First-principles data

crystal & symmetry & case & theory & remark & result \\
\hline
4H-carborundum & P6$_{3}$mc & O$_\text{C}$-F$_\text{i}$ complex, 4H polytype, charge 0, spin 1/2, on the quasi-cubic site of C, about Cs symmetry, nucleus: Si with 4 C at 1.88 to 1.89 Å, 5.0 Å from the atom with the most spin, mean of 2 alike & HSE06 & - & net spin on the atom (in its Voronoi cell) 0.007 electrons; net s spin on the atom (in its PAW sphere) 0.003 electrons; net p spin on the atom (in its PAW sphere) 0.002 electrons \\
diamond cubic Si & Fd-3m & Re on Si's site, charge 0, spin 1/2, about D2d symmetry, nucleus: Si with 4 Si at 2.35 to 2.36 Å, 4.51 Å from the atom with the most spin, mean of 8 alike & DD-PBE0 on HSE06 geometries & a mean over unlike nuclei or directions & net spin on the atom (in its Voronoi cell) 0.001 electrons \\
zinc-blende Si$_{0.5}$Ge$_{0.5}$ & - & Cu$_\text{Si}$ center, an ordered alloy, charge -2, spin 1/2, about Cs symmetry, nucleus: Si with 4 Ge at 2.39 to 2.41 Å, 5.96 Å from the atom with the most spin & HSE06 & - & net spin on the atom (in its Voronoi cell) 0.012 electrons; net s spin on the atom (in its PAW sphere) 0.001 electrons; net p spin on the atom (in its PAW sphere) 0.006 electrons \\
beta-trisilicon tetranitride & - & Sn$_\text{Si}$ center, charge -1, spin 1/2, about Cs symmetry, nucleus: Sn with 4 N at 2.03 to 2.11 Å, part of the defect and with the most spin & PBEsol on HSE06 geometries & this charge is never the stable one & net spin on the atom (in its Voronoi cell) 0.368 electrons \\
alpha-quartz silicon(IV) oxide & - & Ga$_\text{Si}$-P$_\text{Si}$ complex, charge -1, spin 1/2, about C1 symmetry, nucleus: P with 4 O at 1.54 to 1.70 Å, part of the defect and with the most spin & r2SCAN on HSE06 geometries & this charge is never the stable one & net spin on the atom (in its Voronoi cell) 0.523 electrons \\
monoclinic hafnium(IV) oxide & P2$_{1}$/c & Ti$_\text{i}$ center, charge -1, spin 1/2, about C1 symmetry, nucleus: Hf with 7 O at 2.10 to 2.28 Å and 1 Ti at 2.58 Å, 2.58 Å from the atom with the most spin & PBEsol on HSE06 geometries & - & net spin on the atom (in its Voronoi cell) 0.186 electrons \\
hafnon (hafnium(IV) silicate) & - & Ge$_\text{Hf}$ center, charge -1, spin 1/2, about C2v symmetry, nucleus: Hf with 8 O at 2.10 to 2.26 Å, 6.59 Å from the atom with the most spin, mean of 4 alike & HSE06 & this charge is never the stable one & net spin on the atom (in its Voronoi cell) 0.001 electrons; net d spin on the atom (in its PAW sphere) 0.001 electrons \\
sinoite (disilicon dinitride oxide) & - & P$_\text{Si}$-H$_\text{i}$ complex, charge -1, spin 1/2, about C1 symmetry, nucleus: Si with 1 O at 1.62 Å and 3 N at 1.73 to 1.74 Å, 3.11 Å from the atom with the most spin & DD-PBE0 on HSE06 geometries & this charge is never the stable one & net spin on the atom (in its Voronoi cell) 0.006 electrons \\